Calculated properties

formula & symmetry & case & measured & theory & remark & result \\
\hline
O₄TiZr & P2/c, monoclinic & -1% biaxial strain parallel to (010) & - & SevenNet-l3i5 (machine-learned potential) & - & volume per atom 10.9 Å³ per atom \\
AsIn₂O₈V & I-4, tetragonal & - & - & PBEsol & doubtful & hole conductivity effective mass (directional harmonic mean) 1.886 m0 \\
YPdAu4 & F-43m & - & - & SevenNet-0 (machine-learned potential) & - & E_f -0.46 eV/atom \\
PbBi2S4 & R-3m & - & - & r2SCAN+rVV10 & - & effective mass of electrons 0.24 m0 \\
MnS₃Sn & P2₁/m, monoclinic & ferromagnetic order & - & r2SCAN+rVV10 & - & calculated Eg 0.00 eV \\
LaMnIn5 & P4/mmm & +0.5% biaxial strain in the (100) plane & - & PBEsol & - & volume per atom 23.8 Å³ per atom \\
CrF₄Li₂ & C2/m, monoclinic & - & - & r2SCAN & - & calculated Eg 1.77 eV \\
BiS₃Sb & - & ultrathin sheet & - & r2SCAN+rVV10 & - & hole conductivity effective mass (directional harmonic mean) 0.741 m0 \\
Hg₂Sb₂Zn & P3m1, trigonal & under biaxial strain of +1% in the (0001) plane, other dimensions fixed & - & r2SCAN & - & average nearest-neighbour interatomic distance 2.883 Å; smallest first-neighbour distance of antimony 2.783 Å; maximum distance from Sb to its first-shell neighbors 3.176 Å \\
Zn2SeTe & Cm & on the lattice of Mn2SeTe & - & PBEsol & - & hole conductivity effective mass (directional harmonic mean) 0.209 m0 \\
Ta2Ni3PdAu2 & Ibam & Ibam order with 50% unlike pairs & - & r2SCAN & - & volume per atom 14.3 Å³ per atom \\
alpha-P₂Zn₃ & P4₂/nmc, tetragonal & - & band gap = 1.5 eV & HSE06 & - & calculated Eg 1.16 eV \\